Computed values

According to EAM (force field), Fe2Pt3Ni (space group C2/m, monoclinic) has a volume of 12.8 Å³ per atom.